[DFT-PBE] chromium difluoride [C2/m]: largest atomic moment = 2.59 μB, magnetisation = 0.00 T, lead of parallel spins over the best other order = -397 meV per magnetic atom; vs expt.: CrF2 (P21/c): ordered moment = 3.96 μB (for Cr, 4.2 K)
[PET-OMat, on slabs that it relaxed and DFT didn't] silicon [P4_12_12]: mean surface energy of the equilibrium shape, from slabs that a learned potential alone relaxed = 1.29 J/m², share of the equilibrium shape on its main form of face, from slabs that a learned potential alone relaxed = 33 %, flatness of the equilibrium shape, from slabs that a learned potential alone relaxed = 1, elongation of the equilibrium shape, from slabs that a learned potential alone relaxed = 1.03, sphericity of the equilibrium shape, from slabs that a learned potential alone relaxed = 0.98